LaNi₂Rh₃ intermetallic (No. 191), (112̄1)-oriented surface, spin-restricted by r²SCAN => work function Φ 4.2 eV
Cu₅Sb₄Te₅ (No. 160) by r²SCAN => computed energy band gap 0.0 eV
Ru₃Rh intermetallic (No. 12) by r²SCAN => computed energy band gap 0.0 eV
Ba₂SrGe₂O₇ (No. 139) by r²SCAN => modulus of elasticity in shear 68 GPa, elastic modulus 172 GPa
ScPt₃ intermetallic (No. 194) by r²SCAN => modulus of elasticity in shear 77 GPa, elastic modulus 205 GPa
RbHfAsSe (No. 11) by HSE => computed minimum direct band gap 0.99 eV, computed band gap including spin-orbit coupling 0.80 eV
WPd₂ intermetallic (No. 139) by r²SCAN => maximum on-site magnetic moment 0.45 μB, magnetization 0.00 T, magnitude of the spin polarisation P at the Fermi energy 0.00 %, FM stabilisation energy against the most favourable competing order -21 meV per magnetic atom
lanthanum aluminum nitride LaAl₂N₃ (No. 36) by r²SCAN => bulk modulus 159 GPa
tantalum molybdenum silicide Ta₂MoSi (No. 86) by r²SCAN => modulus of elasticity in shear 85 GPa, elastic modulus 226 GPa
tantalum monosulfide (TaS) (No. 187), face: (0 0 1) by r2SCAN, with faces that a learned potential relaxed and DFT didn't => formation energy of a 5 nm nanoparticle from MLIP-relaxed slabs (no DFT relaxation) -0.670 eV/atom
TiMn₆Al₅ intermetallic (No. 71) by r²SCAN => magnetic moment per atom 1.5 μ_B/atom
Gd₂V₂O₂Se₃ (No. 156) by HSE => computed minimum direct band gap 2.73 eV, computed band gap including spin-orbit coupling 2.56 eV